DFT results

At the r²SCAN+SOC level, MnPt6Zn (P4/mmm) shows a magneto-crystalline anisotropy energy density K_MCA of -1.53 MJ/m³. At the r²SCAN level, Mg3In12Bi (P4/mmm) shows an energy above the convex hull of 59 meV/atom. According to r²SCAN+U, HgCrF6 (P-1, No. 2) has a magnetization M of 0.25 μB/atom. According to r²SCAN+SOC, Rb2NaMoCl6 (Fm-3m, No. 225) has a magneto-crystalline anisotropy energy density K_MCA of 0.0024 MJ/m³ and a magneto-crystalline anisotropy energy E_MCA of 0.0040 meV per magnetic atom. According to r²SCAN+rVV10, La6GeP4 (Cmcm) has a magnetization M of 0.00 μB/atom. According to HSE06+SOC, electrons in SrCd2P2 (P-3m1, No. 164) has a thermopower at 900 K for a doping level of 1e+18 cm⁻³ of -504 uV/K, a thermopower at 900 K for a doping level of 1e+19 cm⁻³ of -322 uV/K and a thermopower at 900 K for a doping level of 1e+20 cm⁻³ of -194 uV/K. According to r²SCAN+rVV10, CsHgScCl6 (P312) has a main component Vzz of the EFG tensor at Hg of 2.06 ×10²¹ V/m² and an electric field gradient asymmetry η at the mercury nucleus of 0.00. According to r²SCAN+rVV10 with dielectric-dependent hybrid r²SCAN band edges, I-42d MgGeAs2(001) on F-43m InAs(100) (remark: not checked against measurements) has a VBO (film − the substrate) of -0.31 eV. According to r²SCAN+rVV10 with HSE06 band edges, a Mn dopant on a Zn site in Zn4TeSe3 (R3m, No. 160) (lattice site 3a (0 0 0.49), growth environment most favourable for its incorporation) has a formation energy at the VBM for charge state 0 of 0.10 eV. At the r²SCAN level, SrIrIn4 (Cmcm, No. 63) shows a size of the Ir NMR quadrupolar coupling CQ of 117 MHz and a highest pure quadrupole resonance frequency of iridium of 66.2 MHz. At the r²SCAN level, the neutral Ge vacancy in BaGe2O5 (Cmce, No. 64) (Wyckoff position 8f (0, -0.0, 0.36), in the Ge-rich limit) shows an unrelaxed E_form of 10.77 eV and a net moment change of 2 μB. According to r²SCAN, La2SiO4Te (Pbcm, No. 57) has a polaron-renormalised hole mass of 2.5 m_e. According to r²SCAN with HSE06 band edges, Na on Ba's site in Ba(PF6)F (P-1) (in the growth that favours it most) (remark: further charges may be stable) has a formation energy at the VBM for charge state 0 of 0.43 eV. At the r²SCAN level, Ba3AuSi2 (P21/c, No. 14) shows a main component Vzz of the EFG tensor at Au of -49.0 ×10²¹ V/m², an electric field gradient asymmetry η at the gold nucleus of 0.46, a size of the Au NMR quadrupolar coupling CQ of 648 MHz and a highest pure quadrupole resonance frequency of gold of 335 MHz. At the r²SCAN with HSE06 band edges level, a Nd dopant on a Ba site in BaMgO2 (Cmcm, No. 63) (optimal growth conditions for forming the defect) (remark: further charges may be stable) shows a formation energy at the VBM for charge state +1 of -2.86 eV and a formation energy at the VBM for charge state 0 of 1.33 eV. According to r²SCAN+rVV10, Y4CTe2 (C2/m, No. 12) has an atomic volume of 24.8 A^3/atom.